rhombohedral AlCu2Ni(11-20) surface (R-3m), film thickness 7.8 Å
functional: MACE-MPA-0 (machine-learned potential)
surface energy: 1.38 J/m2

MgAgAs-type SnAuLu(110) surface, film thickness 4.6 Å
functional: DFT-PBEsol
surface energy: 1.28 J/m2

orthorhombic chromium tetraboride(110) surface (Immm), film thickness 4.9 Å
functional: DFT-PBE
remark: doubtful: it includes the strain energy of another functional's geometry
surface energy: 2.41 J/m2

NiAs-type scandium monotelluride(10-10) surface, film thickness 14.0 Å
functional: DFT-PBE
remark: doubtful: it includes the strain energy of another functional's geometry
surface energy: 0.56 J/m2

orthorhombic nickel monophosphide(010) surface (Pbca), film thickness 6.9 Å
functional: MACE-MPA-0 (machine-learned potential)
surface energy: 0.93 J/m2

β-Si3N4 (P63/m), (0001) surface, 5.8 Å film
functional: DFT (r2SCAN)
remark: doubtful: it includes the strain energy of another functional's geometry
surface energy: 2.92 J/m2
observed: Si3N4 (phase not stated): mean surface energy 1.8 J/m² (clean powder)

A7 antimony(0001) surface, film thickness 14.7 Å
functional: PET-MAD-S 1.6 (machine-learned potential)
surface energy: 0.18 J/m2

tetragonal ZnMg3S4(110) surface (P4/mmm), film thickness 12.7 Å
functional: DFT (LDA)
surface energy: 0.53 J/m2

rhombohedral lithium niobate(11-20) surface (R3c), film thickness 10.1 Å
functional: SevenNet-0 (machine-learned potential)
surface energy: 0.90 J/m2

orthorhombic AlAgLi2N2(100) surface (Pmn2_1), film thickness 9.7 Å
functional: DFT (LDA)
remark: doubtful: it includes the strain energy of another functional's geometry
surface energy: 0.60 J/m2

monoclinic CrWSi4(100) surface (C2/m), film thickness 7.7 Å
functional: DFT (r2SCAN)
remark: doubtful
surface energy: 2.45 J/m2

BiSbSeTe2 (Cm), (010) surface, 6.4 Å film
functional: PBE+D3
remark: doubtful: it includes the strain energy of another functional's geometry
surface energy: 0.65 J/m2

sodium sulfate-V(010) surface, film thickness 9.5 Å
functional: DFT (LDA)
surface energy: 0.53 J/m2

rhombohedral ZnHgSeTe(11-20) surface (R3m), film thickness 8.8 Å
functional: DFT-PBE
surface energy: 0.06 J/m2

orthorhombic Al5P3As2(100) surface (Imm2), film thickness 5.9 Å
functional: PBE+D3(BJ)
remark: doubtful: it includes the strain energy of another functional's geometry
surface energy: 1.16 J/m2

tetragonal MgHg2SeTe2(100) surface (I-4m2), film thickness 6.9 Å
functional: rSCAN
remark: doubtful: it includes the strain energy of another functional's geometry
surface energy: 0.24 J/m2

hexagonal In2Pt3(0001) surface (P6_3/mmc), film thickness 13.7 Å
functional: DFT-PBEsol
surface energy: 1.20 J/m2

rh-indium oxide(0001) surface, film thickness 9.7 Å
functional: DFT-PBEsol
surface energy: 1.21 J/m2

L10 FeNi(110) surface (P4/mmm), film thickness 3.5 Å
functional: DFT-PBEsol
surface energy: 2.68 J/m2

trigonal Sn2Si3C4Ge(11-20) surface (P3m1), film thickness 6.9 Å
functional: DFT (r2SCAN)
remark: doubtful: it includes the strain energy of another functional's geometry
surface energy: 1.30 J/m2

monoclinic Pt2GeSi(010) surface (P2_1/m), film thickness 7.3 Å
functional: PET-OMat-S (machine-learned potential)
surface energy: 1.15 J/m2

trigonal TaSi2C2Sn(11-20) surface (P3m1), film thickness 7.8 Å
functional: DFT-PBE
surface energy: 1.48 J/m2

InScNP (R3m), (11-20) surface, 3.8 Å film
functional: DFT-PBEsol
surface energy: 0.52 J/m2

orthorhombic Nb2Zr(010) surface (Fmmm), film thickness 14.8 Å
functional: DFT-PBEsol
remark: doubtful: it includes the strain energy of another functional's geometry
surface energy: 1.93 J/m2

rhombohedral NiCoSi4(11-20) surface (R-3m), film thickness 5.7 Å
functional: DFT-PBE
remark: doubtful: it includes the strain energy of another functional's geometry
surface energy: 1.59 J/m2

CoNiSi2 (Pmn21), (010) surface, 15.5 Å film
functional: DFT-PBEsol
surface energy: 2.94 J/m2

FeCoPt2 (Pmmm), (110) surface, 8.7 Å film
functional: DFT-PBEsol
surface energy: 2.04 J/m2

TiTaC2 (R-3m), (11-20) surface, 7.7 Å film
functional: MACE-MPA-0 (machine-learned potential)
surface energy: 3.10 J/m2

orthorhombic NiHfSi2(100) surface (Pmn2_1), film thickness 7.7 Å
functional: DFT-PBEsol
surface energy: 1.60 J/m2

orthorhombic Al4TaTi(010) surface (Amm2), film thickness 7.7 Å
functional: SevenNet-l3i5 (machine-learned potential)
surface energy: 1.68 J/m2

trigonal SnGe2SeTe2(010) surface (P3m1), film thickness 6.3 Å
functional: DFT-PBE
surface energy: 0.32 J/m2

In3GaTe4 (I-42m), (100) surface, 8.3 Å film
functional: PET-MAD-S 1.6 (machine-learned potential)
surface energy: 0.16 J/m2